3C-SiC (space group F-43m), Zn on Si's site, 3C polytype, charge 0, spin 1, about C3v symmetry, nucleus: C with 3 Si at 1.84 Å and 1 Zn at 1.96 Å, 3.36 Å from the atom with the most spin
functional: r2SCAN on HSE06 geometries
site spin magnetisation (Voronoi-cell integration): 0.037 electrons

HfO2 (space group Pca21), Ti on Hf's site next to interstitial H, charge +2, spin 1/2, about C1 symmetry, nucleus: Hf with 7 O at 2.11 to 2.22 Å, 2.16 Å from the atom with the most spin
functional: DD-PBE0 on HSE06 geometries
remark: the electron may be partly the host's own
site spin magnetisation (Voronoi-cell integration): -0.006 electrons